DFT results

Crystal & Symmetry & Method & Main EELS peak energy (TDDFT) [eV] \\
\hline
Al2 Pt1 Sr1 & Cmcm, orthorhombic & time-dependent LDA & 14.0 \\
Os1 V1 & Pm-3m, cubic & time-dependent r2SCAN & 27.3 \\
Cl6 Li2 Si1 & Fm-3m, cubic & time-dependent LDA & 21.1 \\
As1 Gd1 P4 & P2_1/m, monoclinic & time-dependent LDA & 17.7 \\
EuCl9 & R-3 & time-dependent LDA & 23.3 \\
Ru1 Si2 Tc1 & Fm-3m, cubic & time-dependent LDA & 23.9 \\
platinum monoboride & P6_3/mmc, hexagonal & time-dependent LDA & 29.5 \\
B5 Ru2 W1 & P-3m1, trigonal & time-dependent LDA & 27.1 \\
AlB2-type niobium diboride & P6/mmm, hexagonal & time-dependent LDA & 24.5 \\
B1 Hf1 Os3 & Pm-3m, cubic & time-dependent r2SCAN & 24.8 \\
Ba1 Hf1 N2 & P4/nmm, tetragonal & time-dependent LDA & 25.5 \\
C2 Mo1 V1 & P6_3/mmc, hexagonal & time-dependent LDA & 26.9 \\
NiCN2 & P63/mmc & time-dependent LDA & 23.9 \\
B2 C1 Hf1 Ir2 & I4/mmm, tetragonal & time-dependent LDA & 25.0 \\
Al1 Re1 Si3 W7 & C2, monoclinic & time-dependent r2SCAN & 23.9 \\
B4 Cr1 Zr1 & Cmmm, orthorhombic & time-dependent LDA & 23.1 \\
A15 Nb3Al & Pm-3n & time-dependent LDA & 19.4 \\
Al1 B2 Mo2 Re1 & I-4m2, tetragonal & time-dependent LDA & 24.9 \\
MnOsB4 & P-6m2 & time-dependent LDA & 27.7 \\
Cl6 Mg2 Sr1 & P-31m, trigonal & time-dependent LDA & 20.3 \\
D019 MoRh3 & P63/mmc & time-dependent LDA & 29.2 \\
MgCl2 & P-31m & time-dependent LDA & 20.1 \\
orthorhombic platinum monosilicide & Pnma, orthorhombic & time-dependent r2SCAN & 22.7 \\
Cl6 Cs2 Mg1 Mn1 & Fm-3m, cubic & time-dependent LDA & 21.9 \\